Computed values

Hg3S2Te [C2], C2 order with 13% unlike pairs; MACE-MPA-0+D3(BJ) (machine-learned potential); energy measured from that of the C2 ordering with an unlike-pair fraction of 27% -1.606 meV/atom